According to DFT-r2SCAN, Co2MnSn (Fm-3m) has an electrons per atom (filled shells, Co 3d) of 8.0, a band centre from the Fermi level (filled shells, Co 3d) of -1.66 eV, an electrons per atom (filled shells, Mn 3d) of 5.7, a band centre from the Fermi level (filled shells, Mn 3d) of -2.29 eV, an electrons per atom (filled shells, Sn 5s) of 1.4 and a band centre from the Fermi level (filled shells, Sn 5s) of -8.64 eV.

According to DFT-r2SCAN, Mg3PuZr2N6 (C2/m) has an energy above hull of 29 meV/atom, a cohesive energy of 5.50 eV/atom, a density of 6.73 g/cm³ and a formation energy with spin-orbit coupling of -1.475 eV/atom.